Simulation summary

Calculations on low-density a-InGaZnO4 containing one V_O, ρ = 5.53 g cm⁻³ (mean over samples) with DD-PBE0 + transition-state theory with r2SCAN prefactors (remark: a learned potential made the glass; not checked against measurements) yield a log10 of the effective defect diffusivity in cm²/s at 100 °C, Fermi level at the conduction band minimum, including trapping at charge 0 of -32.2, a log10 of the effective defect diffusivity in cm²/s at 200 °C, Fermi level at the conduction band minimum, including trapping at charge 0 of -25.4, a log10 of the effective defect diffusivity in cm²/s at 300 °C, Fermi level at the conduction band minimum, including trapping at charge 0 of -21.0 and a log10 of the effective defect diffusivity in cm²/s at 400 °C, Fermi level at the conduction band minimum, including trapping at charge 0 of -17.8.